DFT results

HfO2/SiO2 on Si(001), O atom (bonded to 2 Si at 1.64 Å with an angle of 149°; 1.6 Å from the defect's centre; at the Si/SiO2 interface at the channel's lower face) at a Si dangling bond (backed by two Si and one O) (charge 0; spin moment 1 μB; 0.5 Å into the Si from the Si/SiO2 interface at the channel's lower face) in a stack by r2SCAN ΔSCF on HSE06 geometries (remark: atoms' shifts narrowly missed their lab check; one small model of the interface; the mean of any spin-split line) -> O 1s chemical shift relative to the same atom in the absence of the defect -0.09 eV
SiO2 on the polar faces of 4H-SiC, O atom (bonded to 2 Si at 1.60 to 1.64 Å with an angle of 143°; 3.0 Å from the defect's centre; 1.7 Å into the amorphous SiO2 from the interface at the C face (000-1) of 4H-SiC) at interstitial H (charge +1; at the interface at the C face (000-1) of 4H-SiC) in a stack by r2SCAN ΔSCF on HSE06 geometries (remark: atoms' shifts narrowly missed their lab check; one small model of the interface) -> O 1s chemical shift relative to the same atom in the absence of the defect 0.83 eV
Mo(110) surface with a 1/2 ML (2×1) oxygen overlayer in threefold sites, O atom (bonded to H and O; donating an H bond to O) of intact adsorbed H2O2, adsorption density 0.89 nm⁻² by r2SCAN ΔSCF on r2SCAN+rVV10 geometries (remark: not checked against measurements; at best metastable, as a reacted form is lower) -> shift in oxygen 1s binding energy from that of oxygen bonded to hydrogen and oxygen in H2O2 vapour, once the work function of the surface without the adsorbate is added -3.05 eV, initial-state part of the O 1s shift (relative to O bonded to H and O in gaseous H2O2, after adding the adsorbate-free surface's work function) 2.29 eV, final-state (screening) part of the O 1s shift (relative to O bonded to H and O in gaseous H2O2, after adding the adsorbate-free surface's work function) -5.34 eV
InGaZnO4 (space group P2/m), Al on Ga's site next to a vacancy of O, Ga and Zn ordered in rows, charge +2, on the O site with 1 Ga at 1.94 Å and 3 In at 2.21 to 2.23 Å, atom: O with 1 Al at 1.73 Å and 2 Zn at 1.99 Å, 1.7 Å from the defect by PBEsol ΔSCF on r2SCAN geometries (remark: such values missed their lab check) -> O 1s core-level shift relative to the same site in the perfect crystal 0.34 eV, O 1s core-level binding energy shift relative to the average over O sites in the perfect crystal 0.43 eV
α-cristobalite SiO2(101) with 4.9 Q³ silanols/nm², O atom (bonded to C and Ti; one of 4 alike) of intact adsorbed Ti(OEt)4, adsorption density 0.61 nm⁻² by PBEsol ΔSCF on r2SCAN+rVV10 geometries (remark: not checked against measurements) -> core-level O 1s binding-energy shift (relative to O bonded to C and Ti in gaseous Ti(OEt)4) 0.28 eV
amorphous Ga2O3, O atom (of a hydroxyl; neighbours Ga at 1.85 Å (which has 4 O), Ga at 2.10 Å (5 O); H at 0.978 Å; 0.98 Å from the defect) at interstitial H (charge -1; as a hydroxyl; nearest metals Ga at 2.4 Å, Ga at 2.6 Å, Ga at 2.7 Å, Ga at 2.8 Å and Ga at 2.9 Å) by LAK ΔSCF on r2SCAN geometries (remark: a learned potential made the glass; metals trap two of the electrons, and in HSE06 such forms are almost never as stable as charge +1; includes a lasting rearrangement of the glass; without the cell's charged background, about 0.2 eV higher per unit of positive charge) -> XPS chemical shift ΔEb of the O 1s level relative to its mean in the defect-free film 0.68 eV
alpha-Al2O3 (space group R-3c), O-site vacancy next to C at the O position, charge +2, atom: O with 1 C at 1.75 Å and 4 Al at 1.85 to 2.24 Å, 1.7 Å from the defect by HSE06 ΔSCF on r2SCAN geometries (remark: such values missed their lab check) -> change in oxygen 1s binding energy from its perfect-crystal value 1.80 eV
In-Ga-Zn oxide (amorphous, 1:3:2 metal atomic ratio), O atom (neighbours Zn at 1.93 Å (which has 4 O), Zn at 1.98 Å (4 O), Zn at 1.99 Å (4 O), Zn at 2.00 Å (4 O)), quenched structure 7, no defects by r2SCAN ΔSCF (remark: not checked against measurements; a learned potential made the glass) -> XPS chemical shift ΔEb of the O 1s level relative to its mean in the defect-free film -0.43 eV
H-terminated Si0.5Ge0.5(100)-(2×1) (one H per dimer atom), O atom (in C4H9O; bonded to C, and to Si of the surface) of reacted butanal (turned into C4H9O (with H from the slab, on Si)), adsorption density 0.82 nm⁻² by r2SCAN ΔSCF on r2SCAN+rVV10 geometries (remark: not checked against measurements; one random arrangement of the alloy; other products may be lower) -> core-level O 1s binding-energy shift (relative to O bonded to C in gaseous butanal) -1.99 eV, initial-state part of the O 1s shift (relative to O bonded to C in gaseous butanal) 0.41 eV, final-state (screening) part of the O 1s shift (relative to O bonded to C in gaseous butanal) -2.40 eV
(0001) face of wurtzite-structure ZnO after hydroxylation, carrying 5.6 OH bridges per nm², O atom (in CH3O3S; bonded to S, and to Zn of the surface; accepting an H bond from O; one of 3 alike) of the adsorbed product of the step OH* + MeSO3H → O3SMe* + H2O, adsorption density 0.92 nm⁻² by r2SCAN ΔSCF on r2SCAN+rVV10 geometries (remark: not checked against measurements; the slab has an unscreened polarization field; the product may have lower forms) -> ΔEB(O 1s) vs. S-bound O in CH3SO3H(g) -2.26 eV, initial-state part of the O 1s shift (relative to O bonded to S in gaseous MeSO3H) -0.52 eV, final-state (screening) part of the O 1s shift (relative to O bonded to S in gaseous MeSO3H) -1.74 eV
(010)-oriented monoclinic HfO2 between two (001)-oriented TiN electrodes with O added at an areal density of 3.7 nm⁻², O atom (bonded to 1 Ti at 1.98 Å and 2 Hf at 2.05 to 2.20 Å; 2.0 Å into the monoclinic HfO2(010) from the electrode's outer plane) in a stack by r2SCAN ΔSCF (remark: atoms' shifts narrowly missed their lab check; one small model of the interface; the shift's zero is unsure by a few tenths of an eV) -> ΔEB(O 1s) relative to the m-HfO2(010) average taken 3–5.5 Å from the metal electrode -0.47 eV
In-Ga-Zn oxide (amorphous, 3:1:2 metal atomic ratio), O atom (neighbours Zn at 1.92 Å (which has 4 O), Zn at 2.08 Å (4 O), In at 2.17 Å (6 O), In at 2.24 Å (5 O); 1.94 Å from the defect) at an O vacancy (charge +2; the missing O was bonded to 2 In and 1 Zn; nearest metals Zn at 2.0 Å, In at 2.3 Å, In at 2.6 Å, Ga at 3.2 Å and Zn at 3.3 Å) by r2SCAN ΔSCF (remark: not checked against measurements; a learned potential made the glass; without the cell's charged background, about 0.2 eV higher per unit of positive charge) -> XPS chemical shift ΔEb of the O 1s level relative to its mean in the defect-free film 0.56 eV
In-Ga-Zn oxide (amorphous, 2:1:1 metal atomic ratio), O atom (neighbours In at 2.11 Å (which has 5 O), In at 2.12 Å (6 O), In at 2.21 Å (5 O), In at 2.32 Å (6 O)), quenched structure 4, no defects by LAK ΔSCF on r2SCAN geometries (remark: not checked against measurements; a learned potential made the glass) -> XPS chemical shift ΔEb of the O 1s level relative to its mean in the defect-free film 0.12 eV
amorphous In-Zn oxide (In:Zn = 1:3), O atom (neighbours Zn at 1.86 Å (which has 4 O), Zn at 1.90 Å (4 O), Zn at 1.92 Å (4 O); 3.65 Å from the defect) at interstitial H (charge -1; as H on metal; nearest metals Zn at 1.7 Å, Zn at 1.7 Å, Zn at 2.5 Å, Zn at 2.7 Å and Zn at 2.8 Å) by HSE06 ΔSCF on r2SCAN geometries (remark: not checked against measurements; a learned potential made the glass; usually not the lowest form at this charge; without the cell's charged background, about 0.2 eV higher per unit of positive charge) -> XPS chemical shift ΔEb of the O 1s level relative to its mean in the defect-free film -0.97 eV
clean MgO(100) slab, O atom (in C2H3O2; bonded to C, and to Mg of the surface; accepting an H bond from O; one of 2 alike) of reacted acetic acid (split into C2H3O2 (on Mg) and H (on O)), adsorption density 0.71 nm⁻² by HSE06 ΔSCF on r2SCAN+rVV10 geometries (remark: not checked against measurements; other products may be lower) -> O 1s core-level shift (CLS) from the line of O bound to C in gas-phase AcOH -2.23 eV
In-Ga-Zn oxide (amorphous, 5:1:3 metal atomic ratio), O atom (neighbours Zn at 2.07 Å (which has 4 O), In at 2.09 Å (6 O), In at 2.11 Å (6 O), In at 2.20 Å (5 O); 2.5 Å from the defect) at interstitial H (charge -1; as H on metal; nearest metals Zn at 1.7 Å, In at 2.0 Å, In at 3.0 Å, Zn at 3.1 Å and In at 3.5 Å) by r2SCAN ΔSCF (remark: not checked against measurements; a learned potential made the glass; usually not the lowest form at this charge; without the cell's charged background, about 0.2 eV higher per unit of positive charge) -> XPS chemical shift ΔEb of the O 1s level relative to its mean in the defect-free film -0.64 eV
In-Ga-Zn oxide (amorphous, 1:1:2 metal atomic ratio), O atom (of a hydroxyl; neighbours Zn at 1.95 Å (which has 4 O), Ga at 2.04 Å (5 O), In at 2.62 Å (4 O); H at 0.981 Å; 0.98 Å from the defect) at interstitial H (charge -1; as a hydroxyl; nearest metals Zn at 2.4 Å, Ga at 2.6 Å, Ga at 2.7 Å, Zn at 3.0 Å and Ga at 3.0 Å) by HSE06 ΔSCF on r2SCAN geometries (remark: a learned potential made the glass; metals trap two of the electrons, and in HSE06 such forms are almost never as stable as charge +1; without the cell's charged background, about 0.2 eV higher per unit of positive charge) -> XPS chemical shift ΔEb of the O 1s level relative to its mean in the defect-free film 1.15 eV
SiO2-covered Si(001), O atom (bonded to 2 Si at 1.61 to 1.63 Å with an angle of 144°; 3.9 Å from the defect's centre; 1.8 Å into the amorphous SiO2 from the interface) at a Si dangling bond (backed by three Si, a model of the Pb1 centre) with N in place of the Si (charge 0; 1.2 Å into the Si from the interface) in a stack by PBEsol ΔSCF on HSE06 geometries (remark: atoms' shifts narrowly missed their lab check; one small model of the interface) -> O 1s chemical shift relative to the same atom in the absence of the defect -0.05 eV, contribution of initial-state effects to the oxygen 1s XPS shift compared with the same atom without the defect -0.09 eV, screening part of the defect-induced O 1s core-level shift (same atom, with vs. without the defect) 0.04 eV
In-Ga-Zn oxide (amorphous, 1:3:6 metal atomic ratio), O atom (neighbours Zn at 1.82 Å (which has 4 O), Ga at 1.82 Å (4 O), Zn at 1.94 Å (4 O); 3.88 Å from the defect) at an O vacancy holding one H (charge -1; as H on metal; the missing O was bonded to 1 In, 2 Ga and 1 Zn; nearest metals Ga at 1.7 Å, Ga at 1.7 Å, Zn at 1.9 Å, In at 2.6 Å and Ga at 3.2 Å) by r2SCAN ΔSCF (remark: not checked against measurements; a learned potential made the glass; metals trap two of the electrons, and in HSE06 such forms are almost never as stable as charge +1; without the cell's charged background, about 0.2 eV higher per unit of positive charge) -> XPS chemical shift ΔEb of the O 1s level relative to its mean in the defect-free film -0.37 eV
atomistic model 2 of the all-amorphous SiO2-on-InGaZnO4 stack, O atom (bonded to 1 Si at 1.60 Å and 1 Zn at 1.91 Å with an angle of 124°; 3.2 Å from the defect's centre; 0.1 Å into the amorphous SiO2 from the interface) at an O vacancy with added 2 F (charge 0; 1.5 Å into the amorphous InGaZnO4 from the interface) in a stack by HSE06 ΔSCF (remark: atoms' shifts narrowly missed their lab check; one small model of the interface; includes a wider rearrangement of the stack; includes this model's interface dipole) -> O 1s BE shift (reference: mean peak position inside the amorphous InGaZnO4, defect absent) -0.14 eV
In-Ga-Zn oxide (amorphous, 4:2:3 metal atomic ratio), O atom (of a hydroxyl; neighbours Ga at 1.93 Å (which has 4 O), In at 2.28 Å (6 O); H at 1.010 Å; 1.01 Å from the defect) at interstitial H (charge +1; as a hydroxyl; nearest metals Ga at 2.4 Å, In at 2.7 Å, Ga at 2.8 Å, In at 2.8 Å and In at 2.8 Å) by HSE06 ΔSCF on r2SCAN geometries (remark: a learned potential made the glass; without the cell's charged background, about 0.2 eV higher per unit of positive charge) -> XPS chemical shift ΔEb of the O 1s level relative to its mean in the defect-free film 1.51 eV
zircon-type ZrSiO4, Zr-site vacancy next to an O-site vacancy, charge -2, atom: O with 1 Si at 1.59 Å and 1 Zr at 2.07 Å, 2.2 Å from the defect by HSE06 ΔSCF on r2SCAN geometries (remark: such values missed their lab check) -> change in oxygen 1s binding energy from its perfect-crystal value -1.88 eV
In-Ga-Zn oxide (amorphous, 1:1:4 metal atomic ratio), O atom (neighbours Zn at 1.92 Å (which has 4 O), Zn at 1.96 Å (4 O), Zn at 1.97 Å (4 O), Zn at 2.03 Å (4 O)), quenched structure 4, no defects by LAK ΔSCF on r2SCAN geometries (remark: not checked against measurements; a learned potential made the glass) -> XPS chemical shift ΔEb of the O 1s level relative to its mean in the defect-free film -0.37 eV
non-crystalline In-Zn oxide of metal composition In:Zn = 5:1, O atom (neighbours Zn at 2.08 Å (which has 4 O), In at 2.09 Å (5 O), In at 2.17 Å (5 O), In at 2.37 Å (6 O)), quenched structure 1, no defects by HSE06 ΔSCF on r2SCAN geometries (remark: not checked against measurements; a learned potential made the glass) -> XPS chemical shift ΔEb of the O 1s level relative to its mean in the defect-free film 0.50 eV
cubic Y2O3 (space group Ia-3), interstitial H next to interstitial O, charge -1, atom: O with 4 Y at 2.18 to 2.31 Å and 1 O at 2.65 Å, 2.7 Å from the defect by r2SCAN ΔSCF (remark: such values missed their lab check) -> change in oxygen 1s binding energy from its perfect-crystal value -0.47 eV, initial-state term of ΔEB(O 1s) (defective minus perfect crystal) -0.53 eV, ΔEB(O 1s) due to final-state effects (vs. the pristine host) 0.06 eV
amorphous Al2O3 film on a monolayer of MoS2, O atom (bonded to 3 Al at 1.72 to 1.82 Å; 2.4 Å from the defect's centre; 2.6 Å into the amorphous Al2O3 from the interface) at an O dangling bond (backed by one Al) (charge -1; 1.3 Å into the amorphous Al2O3 from the interface) in a stack by HSE06 ΔSCF on HSE06+D3(BJ) geometries (remark: atoms' shifts narrowly missed their lab check; one small model of the interface) -> O 1s BE shift (reference: mean peak position inside the amorphous Al2O3, defect absent) -0.10 eV
In-Ga-Zn oxide (amorphous, 1:4:1 metal atomic ratio), O atom (neighbours Ga at 1.93 Å (which has 4 O), Zn at 1.97 Å (4 O), In at 2.24 Å (5 O), In at 2.25 Å (4 O); 2.79 Å from the defect) at an O vacancy (charge 0; the missing O was bonded to 1 In and 2 Ga; nearest metals In at 1.1 Å, Ga at 1.5 Å, Ga at 3.2 Å, Ga at 3.3 Å and Ga at 3.4 Å) by HSE06 ΔSCF on r2SCAN geometries (remark: not checked against measurements; a learned potential made the glass; includes a lasting rearrangement of the glass) -> XPS chemical shift ΔEb of the O 1s level relative to its mean in the defect-free film 0.20 eV
La2O3 on HfO2 (both amorphous), O atom (bonded to 1 Hf at 2.00 Å and 3 La at 2.51 to 2.63 Å; 1.3 Å into the amorphous La2O3 from the interface) in a stack by PBEsol ΔSCF on HSE06 geometries (remark: atoms' shifts narrowly missed their lab check; one small model of the interface) -> oxygen 1s binding energy minus its average over the interior of the amorphous La2O3 layer 0.60 eV, O 1s binding energy shift without final-state screening, measured from the average line inside the amorphous La2O3 0.51 eV, final-state part of the O 1s CLS (vs. a-La2O3 interior mean) 0.09 eV
amorphous Al2O3 on amorphous InGaZn4O7, O atom (bonded to 1 H at 0.98 Å and 2 Zn at 1.93 to 1.97 Å; bonded to the added H; 1.2 Å into the amorphous InGaZn4O7 from the interface) at Si on Zn's site with added H (charge +1; 2.6 Å into the amorphous InGaZn4O7 from the interface) in a stack by HSE06 ΔSCF (remark: atoms' shifts narrowly missed their lab check; one small model of the interface; includes a wider rearrangement of the stack) -> O 1s chemical shift relative to the same atom in the absence of the defect 1.76 eV
Al2O3-covered Ge(001), O atom (bonded to 1 Ge at 1.85 Å and 2 Al at 1.89 to 1.90 Å; 1.3 Å into the amorphous Al2O3 from the interface) in a stack by r2SCAN ΔSCF on HSE06 geometries (remark: atoms' shifts narrowly missed their lab check; one small model of the interface) -> oxygen 1s binding energy minus its average over the interior of the amorphous Al2O3 layer -0.34 eV
diamond cubic Si, O interstitial next to a F interstitial, charge +1, atom: O with 2 Si at 1.61 to 1.66 Å, part of the defect by r2SCAN ΔSCF (remark: such values missed their lab check; one k-point can split like atoms by about 0.3 eV) -> O 1s core-level binding energy shift relative to interstitial O in charge state 0 0.85 eV, initial-state component of the O 1s XPS chemical shift, referenced to the oxygen interstitial in the 0 charge state 0.85 eV, final-state contribution to the O 1s core-level shift relative to interstitial O in charge state 0 0.00 eV
non-crystalline In-Ga oxide of metal composition In:Ga = 1:1, O atom (neighbours Ga at 1.87 Å (which has 4 O), Ga at 1.88 Å (4 O), Ga at 1.91 Å (3 O); 3.16 Å from the defect) at an O vacancy (charge 0; the missing O was bonded to 2 In and 1 Ga; nearest metals Ga at 1.5 Å, In at 1.7 Å, In at 2.7 Å, Ga at 3.1 Å and Ga at 3.2 Å) by HSE06 ΔSCF on r2SCAN geometries (remark: not checked against measurements; a learned potential made the glass) -> XPS chemical shift ΔEb of the O 1s level relative to its mean in the defect-free film 0.60 eV